Simulation summary

Compound	Case	Theory	Remark	net Bader charge of the reacting W atom at the TS [e]	net Bader charge of the reacting Hf atom at the TS [e]	net Bader charge of the reacting N atom at the TS [e]
bare W(110) slab	reaction Hf(NMe2)4 → Hf(NMe2)3* + NMe2* (Hf(NMe2)4 = tetrakis(dimethylamido)hafnium) at a full inhibitor layer of p-toluidine (bound by toluidine → C7H8N* + ½ H2; 2.0 per nm²), surface cell area 1.48 nm²	r²SCAN+rVV10	an unconfirmed saddle; the inhibitors move aside, over an unknown barrier	0.30	2.43	-1.18